At the HSE level, SnCd<sub>4</sub>Se<sub>2</sub>Te<sub>3</sub> (R3m) (using the Pb<sub>4</sub>SnSe<sub>2</sub>Te<sub>3</sub> cell parameters) shows a theoretical band gap of 0.36 eV.